Calculated properties

Crystal	Space group	Functional	Result
BaNiZn11	C2/m	DFT (r2SCAN)	bare intraband plasma frequency ħω_p 4.85 eV; minimum Drude plasma frequency over polarization directions 4.30 eV; energy of the lowest plasmon mode 11.57 eV; plasmonic FOM (−Re ε/Im ε) at 633 nm 0.37; solar absorptivity of the opaque material 28 %; visible transmittance T_vis at a film thickness of 10 nm 15 %
Mg2Ru2Ge	P4/mbm	DFT (r2SCAN)	bare intraband plasma frequency ħω_p 3.48 eV; minimum Drude plasma frequency over polarization directions 2.99 eV; energy of the lowest plasmon mode 17.31 eV; solar absorptivity of the opaque material 49 %; visible transmittance T_vis at a film thickness of 10 nm 28 %; energy width ΔE of the hyperbolic window 0.25 eV